Calculated properties

An Al atom (bonded to 4 O at 1.75 to 1.99 Å; 3.8 Å from the defect's centre; 2.9 Å into the amorphous Al2O3 from the interface) at an O vacancy with added F (charge +1; 0.9 Å into the amorphous Al2O3 from the interface) in a stack of amorphous Al2O3 on amorphous InGaZnO4 was studied in HSE06 ΔSCF (remark: atoms' shifts narrowly missed their lab check; one small model of the interface; includes a wider rearrangement of the stack; atoms move off their sites; the frozen core made Al's shifts 12% off in test molecules), where its core-level Al 2p binding-energy shift (relative to the same atom without the defect) equals 1.10 eV. Within PBEsol ΔSCF on HSE06 geometries, an Al atom (bonded to 4 O at 1.73 to 1.86 Å; 1.9 Å from the defect's centre; 0.2 Å into the amorphous InGa3Zn2O8 from the interface) at N on O's site with added H (charge +4; spin moment 2 μB; 0.4 Å into the amorphous InGa3Zn2O8 from the interface) in a stack of a-Al2O3 on a-InGa3Zn2O8 (remark: atoms' shifts narrowly missed their lab check; one small model of the interface; the mean of any spin-split line; includes a wider rearrangement of the stack; an unsure alignment; the frozen core made Al's shifts 12% off in test molecules; includes this model's interface dipole) is found to have a core-level Al 2p binding-energy shift (relative to the mean line inside the amorphous Al2O3 without the defect) of 0.19 eV. Be replacing Al neighboring the N vacancy in AlN (charge 0, atom: Al with 3 N at 1.89 to 1.90 Å, 1.9 Å from the defect) was studied in HSE06 ΔSCF on r2SCAN geometries (remark: such values missed their lab check, which had only other elements), where its core-level Al 2p binding-energy shift (relative to the perfect crystal) equals 0.10 eV. Within LAK ΔSCF on r2SCAN geometries, an Al atom (bonded to 1 O at 1.87 Å and 7 Ti at 2.74 to 3.10 Å; 3.2 Å from the defect's centre; in the electrode's outer plane) at La on Ti's site (0.5 Å outside the electrode's outer plane) in a stack of monoclinic HfO2(001) film with Ti3AlC(001) top and bottom electrodes (remark: atoms' shifts narrowly missed their lab check; one small model of the interface; atoms move off their sites; the stack's own moments are left out; the frozen core made Al's shifts 12% off in test molecules) is found to have a core-level Al 2p binding-energy shift (relative to the mean line inside the electrode without the defect) of 0.32 eV. Within HSE06 ΔSCF, an Al atom (bonded to 1 H at 1.61 Å and 3 O at 1.72 to 1.83 Å; bonded to the added H; 2.4 Å into the amorphous Al2O3 from the interface) at an O vacancy with added 2 H (charge 0; 0.8 Å into the amorphous Al2O3 from the interface) in a stack of amorphous Al2O3 on amorphous SiO2 (remark: atoms' shifts narrowly missed their lab check; one small model of the interface; the frozen core made Al's shifts 12% off in test molecules) is found to have a core-level Al 2p binding-energy shift (relative to the same atom without the defect) of 0.53 eV. Al on Hf's site next to Y on Hf's site in monoclinic HfO2 (P21/c) (charge -2, atom: Al with 6 O at 1.86 to 2.12 Å, part of the defect) was studied in HSE06 ΔSCF on r2SCAN geometries (remark: such values missed their lab check, which had only other elements), where its core-level Al 2p binding-energy shift (relative to Al on Hf's site at charge -1) equals -0.40 eV. Within r2SCAN ΔSCF on HSE06 geometries, an Al atom (bonded to 1 F at 1.74 Å and 4 O at 1.82 to 1.89 Å; bonded to the added F; 2.4 Å into the amorphous Al2O3 from the interface) at an As dangling bond (backed by two Ga and one In) with added F (charge 0; 0.3 Å into the amorphous Al2O3 from the interface) in a stack of (110) In0.5Ga0.5As capped with Al2O3 (remark: atoms' shifts narrowly missed their lab check; one small model of the interface; the alloy is an ordered stand-in; the passivant doesn't stay bonded at the defect; the defect has rebonded away from its first site; the frozen core made Al's shifts 12% off in test molecules) is found to have a core-level Al 2p binding-energy shift (relative to the mean line inside the amorphous Al2O3 without the defect) of -0.61 eV. Al replacing Ge neighboring Si replacing Ge in rutile GeO2 (P42/mnm) (charge -1, atom: Al with 6 O at 1.89 to 1.91 Å, part of the defect) was studied in HSE06 ΔSCF on r2SCAN geometries (remark: such values missed their lab check, which had only other elements), where its core-level Al 2p binding-energy shift (relative to Al on Ge's site at charge -1) equals 0.10 eV. Within r2SCAN ΔSCF on HSE06 geometries, an Al atom (bonded to 4 O at 1.73 to 1.78 Å; 2.2 Å from the defect's centre; 2.9 Å into the amorphous Al2O3 from the interface) at an O vacancy (charge +2; 1.0 Å into the amorphous Al2O3 from the interface) in a stack of amorphous Al2O3 on the (-201) surface of β-Ga2O3 (remark: atoms' shifts narrowly missed their lab check; one small model of the interface; the glass has partly ordered; the frozen core made Al's shifts 12% off in test molecules) is found to have a core-level Al 2p binding-energy shift (relative to the same atom without the defect) of 1.07 eV. Te replacing As neighboring the As vacancy in AlAs (charge 0, atom: Al with 2 As at 2.48 to 2.49 Å, 1 Al at 2.72 Å and 1 Te at 3.10 Å, 2.0 Å from the defect) was studied in PBEsol ΔSCF on r2SCAN geometries (remark: such values missed their lab check, which had only other elements; one k-point can split like atoms by about 0.3 eV), where its core-level Al 2p binding-energy shift (relative to the perfect crystal) equals 0.10 eV. An Al atom (bonded to 5 O at 1.81 to 1.98 Å and 1 F at 2.10 Å; bonded to the added F; 1.8 Å into the amorphous Al2O3 from the interface at the Ga face (0001) of Al0.25Ga0.75N) at an O vacancy with added F (charge +1; 0.8 Å into the amorphous Al2O3 from the interface at the Ga face (0001) of Al0.25Ga0.75N) in a stack of (0001) Al0.25Ga0.75N capped with Al2O3 was studied in r2SCAN ΔSCF on HSE06 geometries (remark: atoms' shifts narrowly missed their lab check; one small model of the interface; the glass has partly ordered; the frozen core made Al's shifts 12% off in test molecules; includes this model's interface dipole), where its core-level Al 2p binding-energy shift (relative to the mean line inside the Al0.25Ga0.75N without the defect) equals 1.71 eV. An Al atom (bonded to 4 O at 1.73 to 1.85 Å; 2.1 Å from the defect's centre; 5.1 Å into the amorphous Al2O3 from the interface) at an O vacancy (charge +2; 5.2 Å into the amorphous Al2O3 from the interface) in a stack of a-Al2O3 on a-In3GaZn2O8 was studied in PBEsol ΔSCF on HSE06 geometries (remark: atoms' shifts narrowly missed their lab check; one small model of the interface; includes a wider rearrangement of the stack; the frozen core made Al's shifts 12% off in test molecules; not converged with the cell's size), where its core-level Al 2p binding-energy shift (relative to the same atom without the defect) equals 0.78 eV and its initial-state part of the Al 2p shift (relative to the same atom without the defect) equals 0.73 eV.